With r2SCAN+U, we obtain for rhombohedral magnesium tantalum vanadium oxide (Mg$_2$TaVO$_6$) (R3, rhombohedral) a phonon cutoff frequency of 807 cm^-1, a highest long-wavelength LO phonon frequency ω$_{LO}$ of 803 cm^-1, a phonon band center of 377 cm^-1, a Debye characteristic temperature from the first moment of the phonon spectrum of 724 K, a maximum phonon gap of 105 cm^-1 and a zero-point energy (ZPE) of 70.2 meV per atom. With r2SCAN+U, we obtain for triclinic cobalt vanadium oxide (CoV$_5$O$_{12}$) (P1, triclinic) a phonon cutoff frequency of 971 cm^-1, a highest long-wavelength LO phonon frequency ω$_{LO}$ of 953 cm^-1, a phonon band center of 387 cm^-1, a Debye characteristic temperature from the first moment of the phonon spectrum of 743 K, a maximum phonon gap of 69 cm^-1 and a zero-point energy (ZPE) of 72.0 meV per atom. With DFT-r2SCAN, we obtain for Sc6MoO12 (R-3) a phonon cutoff frequency of 808 cm^-1, a phonon band center of 374 cm^-1, a Debye characteristic temperature from the first moment of the phonon spectrum of 717 K, a maximum phonon gap of 34 cm^-1, a zero-point energy (ZPE) of 69.6 meV per atom and a specific heat capacity at constant volume c$_V$ (T = 298 K) of 0.640 J/(g K). Calculations on orthorhombic K$_2$SmMoO$_4$(PO$_4$) (Ibca, orthorhombic) with DFT-r2SCAN yield a phonon cutoff frequency of 1142 cm^-1, a phonon band center of 382 cm^-1, a Debye characteristic temperature from the first moment of the phonon spectrum of 732 K, a maximum phonon gap of 143 cm^-1, a zero-point energy (ZPE) of 71.0 meV per atom and a specific heat capacity at constant volume c$_V$ (T = 298 K) of 0.496 J/(g K).